* Ga-site W near the a-SiO2/a-InGaZnO4 interface, d_int = 0.3 Å (in a-InGaZnO4, from interface #1): HSE06 (remark: one site in one model; shallow levels aren't counted) energetically favored charge state with the Fermi level at the top of the valence band of amorphous InGaZnO4 3 e, stable defect charge for the Fermi level at the bottom of the conduction band of amorphous InGaZnO4 1 e